First-principles data

Task: estimate the DD-RSH-CAM result for a Si interstitial defect (Si(i)) in CdI2-type HfS2 (remark: the guest may have taken a host atom's site; this charge state isn't settled).
Answer: shortest Si–S separation, defect charge +4 2.13 angstrom and shortest Si–S separation, defect charge +2 2.22 angstrom

Q: What does DD-RSH-CAM give for a Si substitutional on S (SiS) in wurtzite CdS?
A: The shortest Si–S separation, defect charge +4 is 2.29 angstrom, the Si displacement from the ideal lattice site, charge state +4 is 1.99 angstrom, the shortest Si–S separation, defect charge +2 is 2.24 angstrom, the Si displacement from the ideal lattice site, charge state +2 is 1.93 angstrom, the shortest Si–Cd separation, defect charge 0 is 2.57 angstrom and the Si displacement from the ideal lattice site, charge state 0 is 0.06 angstrom.